Calculated properties

Au$_{2}$K$_{3}$Br$_{5}$ (I4/mmm, tetragonal) by MACE-MPA-0 (machine-learned potential) (remark: without LO-TO splitting) -> highest optical phonon frequency at Γ 194 cm^-1
SnInPS$_{6}$ (R3, rhombohedral) by MACE-MPA-0 (machine-learned potential) (remark: without LO-TO splitting) -> highest optical phonon frequency at Γ 367 cm^-1
MgNiGe2 (Cmcm) by HSE06 hybrid DFT (remark: without LO-TO splitting) -> highest optical phonon frequency at Γ 304 cm^-1
ZrV2C2 (Immm) by DFT (PBEsol) (remark: without LO-TO splitting) -> highest optical phonon frequency at Γ 704 cm^-1
Sc3Ni2Cd (P4/mmm) by HSEsol (remark: without LO-TO splitting) -> highest optical phonon frequency at Γ 290 cm^-1
Al$_{3}$CoAg$_{2}$Mo$_{2}$ (P4mm, tetragonal) by EAM (force field) (remark: without LO-TO splitting) -> highest optical phonon frequency at Γ 278 cm^-1
CdSn$_{2}$Pb$_{3}$S$_{6}$ (C2/m, monoclinic) by PET-OMAD-S (machine-learned potential) (remark: without LO-TO splitting) -> highest optical phonon frequency at Γ 232 cm^-1
TiCo6Al6 (Immm) by PET-OMat-S (machine-learned potential) (remark: without LO-TO splitting) -> highest optical phonon frequency at Γ 412 cm^-1
Ga$_{5}$IrTi (P4/mmm, tetragonal) by PET-OMat-S (machine-learned potential) (remark: without LO-TO splitting) -> highest optical phonon frequency at Γ 240 cm^-1
SnGe5S3Te3 (Cm) by PET-OMat-S (machine-learned potential) (remark: without LO-TO splitting) -> highest optical phonon frequency at Γ 262 cm^-1
Ca2CdTe3 (Immm) by DFT-LDA (remark: without LO-TO splitting) -> highest optical phonon frequency at Γ 197 cm^-1
In$_{3}$Mn$_{2}$Y$_{3}$ (P$\bar{6}$2m, hexagonal) by HSE06 hybrid DFT (remark: doubtful; without LO-TO splitting) -> highest optical phonon frequency at Γ 197 cm^-1
In4GaP2As3 (Cm) by PET-OMAD-S (machine-learned potential) (remark: without LO-TO splitting) -> highest optical phonon frequency at Γ 333 cm^-1
CdZn4SeTe4 (Imm2) by Stillinger-Weber (force field) (remark: without LO-TO splitting) -> highest optical phonon frequency at Γ 301 cm^-1
HgK$_{2}$Cs$_{2}$Sb$_{2}$ (R$\bar{3}$m, rhombohedral) by r2SCAN meta-GGA (remark: without LO-TO splitting) -> highest optical phonon frequency at Γ 190 cm^-1
AgY$_{2}$Mg (Amm2, orthorhombic) by PET-OMat-S (machine-learned potential) (remark: without LO-TO splitting) -> highest optical phonon frequency at Γ 241 cm^-1